Relaxed structures from a DFT study of a Si vacancy near the interface of Si4O5N2 on Si(001)

They can include metastable forms and reference structures, such as a clean host or a free molecule. Learned potentials proposed many of the starting structures, and made any amorphous part.

A periodic cell (H12N44O108Si307), relaxed in HSE06:
471
Lattice="11.5491 11.5491 0 -11.5491 11.5491 0 -0.5436 -0.5228 28.8671" pbc="T T T"
O -0.638 7.276 0.159
O -0.635 18.831 0.15
O 0.389 11.35 0.349
O -11.154 11.348 0.354
O -8.25 11.312 0.367
O 3.299 11.318 0.363
Si -1.252 11.418 0.537
Si 10.302 11.412 0.538
Si -2.246 3.824 0.571
O 5.152 6.03 0.632
Si 4.941 11.248 0.647
Si -2.249 15.38 0.582
O 5.144 17.588 0.633
Si 2.199 3.566 0.681
Si -6.978 7.548 0.698
Si 4.578 7.54 0.691
Si -6.609 11.247 0.651
Si 2.185 15.121 0.671
Si -6.377 14.833 0.843
Si 5.168 14.844 0.842
Si -2.075 7.445 1.003
Si -2.07 18.993 0.997
Si 2.279 7.587 1.061
Si 2.275 19.151 1.073
Si -9.703 11.352 1.168
Si 1.844 11.353 1.159
Si -1.989 13.339 1.846
Si 9.568 13.333 1.843
O -5.999 8.081 1.884
O 5.556 8.076 1.876
Si -1.993 9.573 1.989
Si 9.565 9.566 1.989
Si 1.808 5.523 2.067
Si -6.081 16.779 2.067
Si 5.46 16.789 2.069
Si 1.793 17.081 2.061
Si -2.161 5.51 2.227
Si -6.079 13.008 2.167
Si 5.477 13.014 2.153
Si -2.165 17.065 2.235
Si -6.014 9.671 2.327
Si 5.537 9.666 2.319
Si -9.7 13.381 2.271
Si 1.836 13.387 2.256
Si 1.821 9.425 2.42
Si 1.829 20.985 2.444
Si -3.973 13.272 3.292
Si 7.582 13.266 3.283
Si -0.189 1.854 3.443
Si -4.15 5.597 3.428
Si -0.146 5.555 3.447
Si 7.625 9.641 3.414
Si -3.928 9.655 3.422
Si -0.197 13.417 3.441
Si -4.151 17.144 3.439
Si 3.66 5.553 3.547
Si -0.211 9.459 3.548
Si -0.151 17.111 3.456
Si 3.643 17.117 3.544
Si -0.208 21 3.557
Si -7.856 13.26 3.688
Si 3.693 13.281 3.657
Si -7.844 9.582 3.803
Si 3.695 9.565 3.777
Si -4.048 7.605 4.721
Si 7.506 7.598 4.732
Si -0.192 7.495 4.832
Si 11.369 11.444 4.824
Si -0.196 11.459 4.813
Si 7.593 11.474 4.838
Si -4.048 15.198 4.77
Si 7.498 15.196 4.751
Si -0.171 3.702 4.882
Si 3.712 7.506 4.911
Si -3.97 11.489 4.855
Si 3.688 15.242 4.95
Si -0.178 15.259 4.892
Si -0.196 19.043 4.852
Si 3.692 19.068 4.919
Si -7.839 15.229 4.96
Si -7.903 11.45 5.147
Si 3.637 11.456 5.078
Si -2.135 3.698 6.181
Si -2.141 7.531 6.153
Si 1.739 7.528 6.202
Si 5.658 7.543 6.224
Si -5.902 7.561 6.207
Si 5.664 11.422 6.23
Si 9.483 11.435 6.226
Si -2.079 11.459 6.231
Si 5.644 15.227 6.23
Si -2.136 15.256 6.204
Si -2.143 19.072 6.175
Si 1.726 19.079 6.236
Si 1.746 3.675 6.261
Si -9.903 11.401 6.334
Si -5.864 11.462 6.307
Si 1.657 11.45 6.277
Si -5.891 15.224 6.263
Si 1.733 15.244 6.276
Si -2.113 9.48 7.524
Si 1.7 9.478 7.534
Si 9.437 9.467 7.549
Si 1.737 1.779 7.648
Si -5.898 5.632 7.57
Si -2.129 5.629 7.555
Si 1.747 5.622 7.596
Si -5.939 9.483 7.583
Si 5.615 9.482 7.566
Si 1.717 13.342 7.649
Si 5.639 13.314 7.594
Si 9.463 13.341 7.59
Si -2.088 13.358 7.623
Si -5.877 17.166 7.609
Si -2.131 17.177 7.594
Si 1.726 17.183 7.634
Si 1.646 20.977 7.641
Si -5.853 13.366 7.705
Si -0.195 5.623 8.938
Si 3.699 5.634 8.931
Si -7.916 9.487 8.902
Si -4.014 9.508 8.931
Si -0.194 9.476 8.904
Si 3.636 9.504 8.862
Si 7.529 9.514 8.928
Si 3.697 13.294 8.915
Si 3.701 17.181 8.932
Si -0.178 1.765 8.981
Si -4.013 5.643 8.963
Si -7.847 13.312 8.956
Si -0.188 13.331 9.01
Si 7.542 13.323 8.95
Si -3.993 17.195 9.032
Si -0.215 17.164 9.002
Si -0.281 20.933 9.048
Si -3.921 13.42 9.104
Si 3.604 7.61 10.239
Si 3.748 15.211 10.247
Si -3.996 3.693 10.283
Si -0.148 3.689 10.308
Si -7.938 7.585 10.278
Si -4.041 7.596 10.295
Si -0.201 7.583 10.276
Si 7.463 7.624 10.308
Si -11.736 11.367 10.334
Si -7.886 11.38 10.305
Si -4.006 11.411 10.345
Si -0.162 11.369 10.316
Si 3.665 11.38 10.282
Si 7.519 11.411 10.326
Si -7.81 15.24 10.287
Si -0.127 15.24 10.37
Si -3.817 15.374 10.536
Si -0.372 19.001 10.502
Si -2.087 3.647 11.626
Si 1.807 3.654 11.641
Si -2.106 7.614 11.637
Si -5.999 7.666 11.617
Si 5.503 7.704 11.586
Si 1.858 15.168 11.614
Si 5.636 15.238 11.631
Si 1.716 7.559 11.652
Si -9.792 11.357 11.696
Si -5.972 11.405 11.672
Si -2.068 11.389 11.682
Si 1.774 11.363 11.684
Si 5.564 11.404 11.662
Si 9.443 11.397 11.685
Si -5.885 15.289 11.666
Si 1.685 19.059 11.687
Si -2.416 18.998 11.946
Si -1.793 15.396 12.028
Si -2.061 5.62 12.845
Si -6.016 5.696 12.842
Si 5.591 5.768 12.849
Si 1.777 5.589 12.953
Si -5.949 13.336 13.009
Si 5.579 13.316 13.017
Si 1.744 17.067 12.95
Si -2.098 1.76 13.061
Si -9.78 9.431 13.08
Si -5.942 9.533 13.11
Si -2.102 9.498 13.086
Si 1.797 9.454 13.078
Si 5.604 9.548 13.113
Si 9.384 9.512 13.091
Si -9.794 13.293 13.052
Si -2.024 13.287 13.069
Si 1.772 13.279 13.059
Si -3.782 17.619 13.686
Si -4.035 5.796 14.037
Si -0.378 16.691 13.95
Si -0.195 5.423 14.243
Si 3.725 5.707 14.292
Si -4.01 13.351 14.335
Si 3.684 17.195 14.3
Si -0.174 1.681 14.436
Si -0.151 9.39 14.401
Si 7.489 13.296 14.381
Si -7.854 13.365 14.401
Si 3.692 13.351 14.432
Si -0.2 20.892 14.376
Si -7.857 9.45 14.506
Si 3.705 9.472 14.52
Si -4.001 9.654 14.512
Si 7.534 9.705 14.537
Si -0.141 13.164 14.462
Si -4.024 15.607 15.003
Si -4.206 3.881 15.279
Si -0.237 18.708 15.306
Si -0.117 7.339 15.529
Si 7.556 7.587 15.492
Si -4.027 7.567 15.586
Si 3.663 3.818 15.689
Si 3.625 15.34 15.738
Si -0.241 3.599 15.825
Si -7.835 7.456 15.835
Si -11.746 11.26 15.786
Si -0.168 11.25 15.837
Si -7.824 11.451 15.775
Si 3.74 11.45 15.817
Si -0.249 15.104 15.771
Si 3.741 7.492 15.857
Si -3.919 11.597 16.025
Si 7.614 11.583 16.073
Si -2.456 15.403 16.644
Si -5.812 16.052 16.579
Si -2.469 3.864 16.745
Si -2.083 18.591 16.709
Si -2.067 7.082 16.765
Si 5.628 15.996 16.786
Si 1.631 18.371 16.8
Si -5.783 6.798 16.934
Si 5.816 6.828 16.851
Si 1.708 6.874 16.919
H -9.867 13.238 16.946
Si 1.752 4.367 17.037
Si -9.814 11.74 16.974
Si 1.757 11.716 17.029
H 1.702 13.214 17.007
Si 1.699 15.891 17.014
Si -5.981 11.534 17.258
Si 5.574 11.527 17.317
N -2.257 5.432 17.41
N -2.279 16.947 17.376
Si -1.879 11.514 17.468
Si 9.68 11.51 17.457
O -3.268 14.252 17.578
O -3.252 2.765 17.764
O -5.415 15.522 18.119
O 1.319 19.376 18.085
O 1.396 7.825 18.228
O -6.177 10.142 18.161
O 5.361 10.128 18.209
O 6.043 15.507 18.332
N -1.791 19.167 18.34
O 6.352 6.984 18.402
N -1.79 7.643 18.4
O -2.112 10.241 18.447
O 9.471 10.223 18.419
N -5.938 12.93 18.355
N 5.639 12.909 18.429
O -1.312 1.105 18.525
O 1.998 3.706 18.526
O -5.274 6.972 18.491
O -1.313 12.666 18.526
Si -4.642 14.14 18.466
O 1.958 15.247 18.513
Si 6.899 14.155 18.598
Si -1.854 6.02 18.943
Si -1.862 17.545 18.899
Si -9.71 11.506 19.304
O -8.161 8.682 19.416
Si -2.179 8.945 19.408
Si 1.852 11.495 19.36
O -0.441 16.98 19.426
Si -2.157 20.47 19.366
O -0.426 5.462 19.459
Si -7.137 9.949 19.48
Si 1.781 19.918 19.543
O 3.421 8.676 19.564
Si 4.431 9.949 19.552
N -7.995 11.459 19.56
N 3.565 11.452 19.621
Si 1.816 8.371 19.683
Si -7.021 12.89 19.737
Si 4.536 12.881 19.793
Si -4.405 18.622 19.818
N 1.04 1.487 19.918
Si -4.421 7.06 19.871
N 1.051 13.036 19.933
Si -0.682 1.304 20.027
Si 1.915 3.04 20.006
N -3.764 8.661 20.001
N 7.808 8.671 19.98
N -10.369 9.984 19.962
N 1.192 9.987 20.047
Si -0.672 12.867 20.022
O -4.119 13.847 19.966
Si 1.918 14.594 20.002
N -3.068 5.934 20.12
O 7.404 13.865 20.098
N -3.063 17.491 20.092
N -8.077 14.072 20.547
N 3.476 14.082 20.563
O 1.349 18.655 20.556
O 1.359 7.105 20.677
O -1.183 9.037 20.739
O -1.155 20.552 20.694
Si 0.44 5.711 20.812
H 6.119 6.841 20.84
O -6.171 9.691 20.751
O 5.423 9.703 20.801
O -4.014 11.236 20.77
O 7.553 11.251 20.81
Si 0.437 17.264 20.764
O -1.398 2.465 20.91
O 1.313 4.297 20.945
H -5.418 6.829 20.919
O -0.929 11.543 20.899
O 10.625 11.516 20.89
O -1.376 14.046 20.888
O 1.322 15.862 20.93
Si -4.57 9.74 21.038
Si 7.027 9.74 21.05
Si -4.49 12.75 21.132
Si -0.078 21.715 21.126
Si -0.099 10.19 21.17
Si 7.042 12.739 21.228
N -6.166 12.742 21.266
N 5.363 12.725 21.34
Si -2.541 5.656 21.727
Si -2.532 17.217 21.699
N -0.804 5.888 22.027
Si -7.647 13.151 22.035
N -0.793 17.455 21.998
H -8.594 12.034 22.051
H 2.894 12.081 22.083
Si 3.873 13.17 22.07
O -2.908 4.157 22.204
Si -2.289 14.229 22.237
O -2.892 15.719 22.183
Si -2.299 2.668 22.267
O -3.564 13.231 22.36
O 7.984 13.211 22.451
O -3.476 18.238 22.532
O -3.472 6.695 22.554
O -4.285 9.265 22.575
O 7.322 9.259 22.58
O -10.966 10.333 22.614
O 0.538 10.361 22.664
Si -4.346 7.819 23.309
Si 7.218 7.814 23.304
O -5.929 7.424 23.378
O 5.628 7.441 23.368
O -1.405 2.453 23.587
O -7.571 13.57 23.611
O 3.951 13.591 23.645
O -1.421 13.977 23.568
H 1.228 4.724 23.735
Si -0.602 6.172 23.72
H 1.288 16.341 23.699
Si -0.598 17.729 23.697
O -0.756 7.752 24.088
Si -10.536 10.873 24.114
O -0.766 19.308 24.067
Si 1.002 10.887 24.156
N 0.84 5.458 24.31
O -8.325 8.085 24.35
O -9.045 11.498 24.341
H -4.483 15.932 24.342
N 0.841 17.018 24.301
H -4.489 4.386 24.351
O -1.924 5.551 24.445
O 3.227 8.085 24.353
O 2.502 11.497 24.366
O -1.916 17.102 24.426
O 0.028 0.523 24.549
O 0.034 12.093 24.607
Si -6.847 7.511 24.706
Si 4.709 7.514 24.699
Si -1.054 1.648 24.939
N -3.738 7.761 24.913
Si -7.961 12.588 24.892
Si 3.58 12.591 24.916
Si -1.078 13.206 24.942
N -3.731 19.302 24.909
N 0.88 9.484 25.129
N 0.881 21.031 25.104
N -4.448 4.961 25.179
N -4.438 16.503 25.173
Si -3.179 6.103 25.311
Si -3.169 17.646 25.303
Si -0.642 20.306 25.344
O -6.947 6.03 25.393
O 4.615 6.03 25.381
Si -0.641 8.755 25.363
O -6.649 11.804 25.427
O 4.902 11.811 25.432
Si -9.36 8.494 25.549
O -1.766 9.903 25.481
O 9.782 9.904 25.47
Si 2.192 8.491 25.554
O -2.341 12.456 25.623
O 9.232 12.459 25.634
N -6.186 8.619 25.845
N 5.372 8.62 25.839
O -0.49 2.736 25.985
Si 1.333 5.538 25.964
Si -4.504 8.835 26.044
Si 7.054 8.836 26.036
N 7.269 10.559 26.048
O -0.55 14.314 25.982
Si 1.335 17.092 25.955
N -4.287 10.556 26.051
O -8.5 13.518 26.103
O 3.041 13.508 26.135
Si -5.816 5.149 26.186
O 1.798 7.063 26.214
Si -5.808 16.696 26.178
O 1.803 18.616 26.216
Si -2.655 11.011 26.28
Si 8.902 11.011 26.279
O 2.466 4.465 26.394
O 2.465 16.014 26.383
O -0.649 7.902 26.73
O -8.606 9.362 26.671
O 2.952 9.353 26.677
Si -5.639 11.465 26.669
Si 5.915 11.466 26.67
O -0.646 19.455 26.713
N -6.453 15.231 26.814
N 5.091 15.231 26.814
N -2.683 6.173 26.933
N -2.675 17.718 26.925
N -0.013 5.234 27.003
Si -8.147 14.839 27.012
Si 3.395 14.844 27.019
N -0.008 16.793 26.995
Si -7.112 9.099 27.198
Si 4.449 9.093 27.196
Si -0.404 3.592 27.349
O -5.094 12.848 27.314
O 6.456 12.849 27.319
Si -0.412 15.156 27.348
O -5.251 6.03 27.437
Si -1.093 6.501 27.423
O -5.244 17.577 27.43
Si -1.088 18.058 27.414
O 7.459 8.379 27.547
O -4.1 8.381 27.555
Si -3.918 6.8 27.948
N -6.471 10.54 27.901
N 5.085 10.536 27.9
O -2.33 11.016 27.872
O 9.227 11.004 27.871
Si -3.911 18.347 27.939
Si -5.487 14.3 27.95
Si 6.056 14.301 27.952
O 0.698 14.397 28.23
O 0.689 2.845 28.26
O -1.708 3.553 28.267
O -7.183 7.903 28.265
O 4.379 7.893 28.259
O -1.688 15.132 28.306
O -4.147 3.423 28.535
O -4.136 14.97 28.523
H 1.213 7.285 28.57
H 1.207 18.877 28.587
N -8.371 14.537 28.729
N 3.172 14.552 28.736

A periodic cell (H12N44O108Si307, charge -1, net moment 1 μB), relaxed in HSE06:
471
Lattice="11.5491 11.5491 0 -11.5491 11.5491 0 -0.5436 -0.5228 28.8671" pbc="T T T"
O -0.641 7.277 0.16
O -0.639 18.829 0.153
O -11.162 11.346 0.346
O 0.385 11.348 0.344
O -8.257 11.308 0.361
O 3.295 11.315 0.359
Si -1.257 11.418 0.536
Si 10.294 11.411 0.537
Si -2.25 3.823 0.577
O 5.149 6.026 0.628
Si 4.937 11.244 0.648
Si -2.251 15.377 0.582
O 5.141 17.58 0.63
Si 2.195 3.561 0.677
Si -6.983 7.54 0.693
Si 4.573 7.535 0.689
Si -6.615 11.243 0.651
Si 2.185 15.115 0.672
Si -6.379 14.83 0.843
Si 5.169 14.84 0.843
Si -2.078 7.443 1.005
Si -2.075 18.99 1
Si 2.274 7.582 1.057
Si 2.268 19.137 1.063
Si -9.711 11.346 1.161
Si 1.839 11.349 1.156
Si -1.993 13.335 1.846
Si 9.561 13.33 1.845
O -6.001 8.075 1.875
O 5.551 8.073 1.872
Si -1.999 9.57 1.986
Si 9.555 9.564 1.988
Si 1.8 5.518 2.061
Si -6.086 16.778 2.066
Si 5.456 16.785 2.07
Si 1.788 17.072 2.06
Si -2.169 5.509 2.23
Si -6.085 13.003 2.164
Si 5.473 13.01 2.154
Si -2.171 17.062 2.236
Si -6.023 9.663 2.325
Si 5.53 9.662 2.32
Si -9.709 13.375 2.263
Si 1.833 13.381 2.256
Si 1.814 9.42 2.415
Si 1.814 20.972 2.427
Si -3.979 13.266 3.291
Si 7.576 13.26 3.287
Si -0.195 1.848 3.443
Si -4.157 5.594 3.432
Si -0.152 5.551 3.446
Si -3.936 9.648 3.418
Si 7.616 9.637 3.416
Si -0.2 13.411 3.441
Si -4.157 17.14 3.438
Si 3.65 5.549 3.541
Si -0.217 9.453 3.543
Si -0.156 17.104 3.457
Si 3.637 17.108 3.544
Si -0.217 20.992 3.553
Si -7.866 13.252 3.681
Si 3.689 13.275 3.659
Si -7.863 9.563 3.787
Si 3.685 9.562 3.775
Si -4.057 7.6 4.723
Si 7.498 7.595 4.733
Si -0.199 7.491 4.83
Si 11.36 11.435 4.821
Si -3.977 11.48 4.849
Si -0.198 11.451 4.809
Si 7.584 11.469 4.843
Si -4.055 15.192 4.767
Si 7.491 15.191 4.754
Si -0.177 3.696 4.881
Si 3.702 7.503 4.905
Si -0.185 15.253 4.894
Si -0.204 19.036 4.852
Si 3.681 19.058 4.919
Si -7.85 15.223 4.951
Si 3.681 15.235 4.953
Si -7.925 11.43 5.123
Si 3.631 11.45 5.081
Si -2.141 3.692 6.181
Si -2.148 7.526 6.152
Si 1.731 7.525 6.201
Si 5.646 7.539 6.218
Si -5.914 7.551 6.207
Si 5.655 11.418 6.238
Si 9.476 11.425 6.228
Si -2.082 11.451 6.223
Si -2.144 15.248 6.203
Si 5.636 15.22 6.235
Si -2.15 19.063 6.177
Si 1.716 19.069 6.239
Si 1.739 3.67 6.258
Si -9.913 11.39 6.329
Si -5.891 11.434 6.274
Si 1.651 11.448 6.281
Si -5.905 15.215 6.252
Si 1.726 15.238 6.28
Si -2.115 9.476 7.522
Si 1.698 9.474 7.536
Si 1.725 1.769 7.64
Si -2.136 5.623 7.555
Si 1.74 5.619 7.593
Si -5.947 9.474 7.58
Si 5.613 9.474 7.571
Si 9.436 9.457 7.554
Si -2.098 13.345 7.615
Si 5.626 13.311 7.604
Si 9.455 13.334 7.589
Si -5.887 17.162 7.598
Si -2.143 17.17 7.596
Si 1.712 17.175 7.641
Si 5.639 17.173 7.574
Si 1.641 20.969 7.642
Si -5.89 13.33 7.656
Si 1.7 13.339 7.657
Si -0.2 5.621 8.937
Si 3.692 5.629 8.927
Si -7.92 9.479 8.904
Si -4.018 9.497 8.925
Si -0.197 9.479 8.905
Si 3.635 9.5 8.867
Si 7.529 9.492 8.935
Si -7.861 13.301 8.943
Si 3.681 13.3 8.926
Si 3.689 17.177 8.939
Si -0.186 1.758 8.978
Si -4.02 5.634 8.963
Si -0.205 13.349 9.022
Si 7.536 13.311 8.953
Si -3.977 13.372 9.034
Si -0.229 17.15 9.011
Si -4.014 17.166 9.022
Si -0.28 20.921 9.055
Si 3.612 7.604 10.242
Si -4.013 3.684 10.284
Si -0.163 3.684 10.304
Si -7.941 7.582 10.286
Si -4.039 7.588 10.292
Si -0.198 7.583 10.274
Si 7.481 7.597 10.315
Si -11.736 11.361 10.334
Si -7.889 11.376 10.302
Si -4.012 11.401 10.331
Si -0.17 11.375 10.313
Si 3.66 11.38 10.285
Si 7.521 11.397 10.329
Si -7.833 15.23 10.276
Si 3.704 15.216 10.267
Si -0.21 15.246 10.407
Si -3.876 15.281 10.444
Si -0.363 18.989 10.51
Si -2.098 3.643 11.624
Si 1.793 3.654 11.633
Si -2.103 7.611 11.634
Si -5.993 7.664 11.616
Si 5.518 7.69 11.587
Si 1.802 15.2 11.636
Si 5.616 15.239 11.63
Si -5.903 15.268 11.631
Si 1.722 7.562 11.65
Si -9.791 11.358 11.696
Si -5.973 11.401 11.667
Si -2.077 11.396 11.682
Si 1.767 11.375 11.685
Si 5.563 11.401 11.663
Si 9.447 11.389 11.69
Si 1.692 19.055 11.704
Si -1.98 15.435 11.97
Si -2.387 18.976 11.955
Si -2.036 5.617 12.84
Si -5.986 5.698 12.845
Si 5.638 5.743 12.831
Si 1.801 5.59 12.947
Si -9.793 13.296 13.05
Si -5.952 13.335 13.003
Si -2.047 13.322 13.024
Si 5.575 13.317 13.018
Si 1.754 17.089 13.005
Si -2.097 1.758 13.06
Si -9.773 9.438 13.085
Si -5.938 9.533 13.109
Si -2.099 9.501 13.076
Si 1.8 9.463 13.075
Si 5.615 9.542 13.109
Si 9.402 9.502 13.092
Si 1.762 13.297 13.057
Si -3.706 17.554 13.635
Si -4.004 5.793 14.032
Si -0.352 16.809 14.016
Si -0.17 5.435 14.239
Si 3.763 5.699 14.273
Si -4.008 13.343 14.327
Si 3.721 17.21 14.3
Si -0.171 1.695 14.434
Si -0.149 9.41 14.397
Si -0.162 13.22 14.439
Si 7.49 13.294 14.38
Si -7.852 13.365 14.399
Si 3.686 13.365 14.43
Si -0.184 20.91 14.395
Si -7.847 9.452 14.511
Si 3.713 9.476 14.513
Si -3.994 9.652 14.507
Si 7.547 9.687 14.533
Si -4 15.592 15.004
Si -4.198 3.881 15.277
Si -0.16 18.76 15.377
Si -3.955 19.099 15.447
Si -0.101 7.354 15.524
Si -4.011 7.566 15.578
Si 3.679 3.82 15.684
Si 3.628 15.356 15.739
Si -0.228 3.612 15.822
Si -7.815 7.462 15.847
Si 3.768 7.488 15.839
Si -11.736 11.282 15.788
Si -0.171 11.294 15.812
Si -7.817 11.454 15.78
Si 3.743 11.458 15.81
Si -0.218 15.157 15.772
Si -3.916 11.596 16.021
Si 7.619 11.575 16.067
Si -2.426 15.414 16.645
Si -5.792 16.048 16.572
Si -2.459 3.869 16.74
Si -2.049 18.608 16.706
Si 5.852 6.825 16.824
Si -2.051 7.086 16.759
Si 5.635 16.001 16.784
Si 1.661 18.399 16.843
Si -5.766 6.803 16.93
Si 1.73 6.879 16.906
Si 1.768 4.374 17.03
Si -9.804 11.747 16.983
Si 1.757 11.734 17.014
H -9.843 13.246 16.968
H 1.72 13.233 17.008
Si 1.709 15.914 17.029
Si -5.971 11.537 17.262
Si 5.58 11.532 17.311
N -2.247 5.437 17.407
N -2.258 16.962 17.376
Si -1.87 11.524 17.459
Si 9.688 11.522 17.457
O -3.244 14.266 17.589
O -3.239 2.771 17.765
O -5.404 15.527 18.121
O 1.368 19.389 18.143
O 1.418 7.827 18.22
O -6.168 10.149 18.177
O 5.367 10.136 18.208
O 6.055 15.514 18.332
N -1.785 19.182 18.348
O 6.382 6.994 18.379
N -1.78 7.648 18.397
O -2.092 10.247 18.439
O 9.48 10.24 18.428
N -5.92 12.936 18.36
N 5.648 12.915 18.428
O -1.301 1.118 18.527
O 2.011 3.72 18.526
O -5.253 6.982 18.487
O -1.307 12.67 18.529
Si -4.622 14.151 18.466
O 1.998 15.268 18.529
Si 6.909 14.16 18.594
Si -1.846 6.026 18.939
Si -1.847 17.56 18.898
Si -9.697 11.516 19.315
Si 1.858 11.507 19.346
Si -2.165 8.953 19.401
O -0.424 17.005 19.437
Si -2.149 20.483 19.369
O -0.419 5.466 19.46
O -8.132 8.693 19.481
Si -7.118 9.965 19.502
Si 4.438 9.959 19.549
O 3.431 8.684 19.567
N -7.981 11.473 19.57
N 3.569 11.461 19.616
Si 1.81 19.93 19.596
Si 1.826 8.379 19.675
Si -7.006 12.903 19.737
Si 4.544 12.888 19.791
Si -4.391 18.629 19.802
N 1.052 1.501 19.923
Si -4.407 7.074 19.867
N 1.06 13.048 19.93
Si -0.67 1.318 20.025
Si 1.928 3.053 20.004
N -3.748 8.675 20.001
N 7.815 8.679 19.983
N -10.35 9.998 19.993
N 1.2 9.995 20.037
Si -0.662 12.876 20.019
O -4.108 13.86 19.972
Si 1.931 14.605 20.007
N -3.058 5.943 20.119
O 7.414 13.867 20.095
N -3.052 17.498 20.09
N -8.064 14.085 20.549
N 3.485 14.085 20.573
O 1.364 18.668 20.607
O 1.363 7.116 20.673
O -1.172 9.045 20.735
O -1.151 20.57 20.702
Si 0.448 5.72 20.809
H 6.126 6.845 20.818
O -6.145 9.719 20.771
O 5.428 9.715 20.801
O -3.99 11.25 20.779
O 7.565 11.254 20.817
Si 0.448 17.275 20.779
O -1.389 2.479 20.908
O 1.326 4.309 20.947
H -5.404 6.848 20.917
O 10.635 11.534 20.895
O -0.915 11.553 20.902
O -1.368 14.053 20.89
O 1.328 15.868 20.944
Si -4.544 9.753 21.044
Si 7.031 9.745 21.051
Si -4.478 12.761 21.134
Si -0.075 21.73 21.135
Si -0.087 10.197 21.163
Si 7.051 12.742 21.225
N 5.372 12.726 21.338
N -6.154 12.753 21.269
Si -2.532 5.662 21.724
Si -2.528 17.223 21.695
N -0.796 5.893 22.028
Si -7.637 13.159 22.033
N -0.791 17.459 22.006
H -8.586 12.043 22.052
H 2.909 12.074 22.085
Si 3.883 13.167 22.07
O -2.901 4.164 22.206
Si -2.281 14.237 22.237
O -2.887 15.726 22.184
Si -2.292 2.674 22.263
O -3.557 13.241 22.367
O 7.99 13.219 22.449
O -3.475 18.238 22.534
O -3.463 6.697 22.557
O -4.261 9.27 22.581
O 7.319 9.26 22.583
O -10.978 10.344 22.631
O 0.549 10.36 22.66
Si -4.336 7.823 23.308
Si 7.217 7.814 23.302
O -5.921 7.434 23.375
O 5.628 7.439 23.368
O -1.399 2.45 23.583
O -7.566 13.574 23.613
O 3.957 13.59 23.646
O -1.413 13.985 23.569
H 1.246 4.741 23.73
Si -0.598 6.174 23.719
H 1.283 16.337 23.701
Si -0.598 17.729 23.701
O -0.757 7.754 24.088
Si -10.538 10.879 24.125
O -0.764 19.307 24.075
Si 1.003 10.887 24.152
H -4.484 4.387 24.346
N 0.843 5.461 24.313
O -8.322 8.084 24.349
O -9.044 11.502 24.343
H -4.482 15.932 24.341
N 0.841 17.015 24.304
O -1.918 5.551 24.448
O 3.226 8.083 24.352
O 2.501 11.499 24.367
O -1.916 17.101 24.432
O 0.032 0.529 24.574
O 0.033 12.091 24.604
Si -6.843 7.512 24.703
Si 4.709 7.512 24.698
Si -1.06 1.652 24.942
N -3.734 7.761 24.915
Si -7.959 12.591 24.891
Si 3.581 12.592 24.915
Si -1.077 13.207 24.94
N -3.732 19.302 24.909
N 0.88 9.485 25.128
N 0.882 21.033 25.111
N -4.443 4.959 25.177
N -4.438 16.502 25.173
Si -3.176 6.102 25.311
Si -3.17 17.646 25.304
O -6.942 6.028 25.385
O 4.614 6.027 25.379
Si -0.641 8.756 25.363
O -6.65 11.803 25.428
O 4.9 11.807 25.434
Si -0.641 20.307 25.35
Si -9.358 8.492 25.548
O -1.766 9.905 25.48
O 9.783 9.904 25.475
Si 2.192 8.492 25.553
O -2.343 12.457 25.617
O 9.223 12.458 25.628
N -6.183 8.617 25.844
N 5.37 8.618 25.839
O -0.512 2.745 25.988
Si 1.334 5.539 25.966
Si -4.502 8.834 26.044
Si 7.052 8.833 26.036
N 7.266 10.557 26.047
O -0.548 14.311 25.985
Si 1.335 17.09 25.957
N -4.287 10.555 26.05
O -8.501 13.519 26.102
O 3.041 13.509 26.133
Si -5.814 5.147 26.182
O 1.799 7.065 26.217
Si -5.808 16.694 26.178
O 1.803 18.615 26.214
Si -2.656 11.013 26.277
Si 8.898 11.012 26.277
O 2.467 4.467 26.396
O 2.466 16.015 26.386
O -0.65 7.904 26.73
O -8.603 9.36 26.669
O 2.952 9.356 26.674
Si -5.64 11.462 26.67
Si 5.913 11.462 26.671
O -0.646 19.455 26.719
N -6.453 15.23 26.814
N 5.092 15.23 26.813
N -2.682 6.171 26.933
N -2.676 17.719 26.926
N -0.012 5.237 27.005
Si -8.148 14.839 27.013
Si 3.396 14.843 27.02
N -0.01 16.792 26.997
Si -7.11 9.094 27.197
Si 4.447 9.091 27.196
O -5.097 12.845 27.315
O 6.454 12.846 27.318
Si -0.407 3.596 27.352
O -5.25 6.029 27.434
Si -1.093 6.503 27.425
Si -0.412 15.154 27.35
O -5.245 17.576 27.428
Si -1.089 18.057 27.418
O 7.456 8.378 27.547
O -4.1 8.379 27.555
Si -3.918 6.798 27.948
N -6.471 10.535 27.901
N 5.084 10.532 27.901
O -2.332 11.02 27.869
O 9.218 11.009 27.87
Si -3.913 18.346 27.941
Si -5.489 14.298 27.952
Si 6.056 14.299 27.951
O 0.694 2.841 28.247
O 0.699 14.394 28.228
O -1.699 3.564 28.287
O -7.187 7.894 28.259
O 4.372 7.888 28.255
O -1.688 15.13 28.307
O -4.141 3.419 28.526
O -4.135 14.968 28.519
H 1.211 7.283 28.566
H 1.208 18.85 28.572
N -8.373 14.534 28.729
N 3.173 14.547 28.736
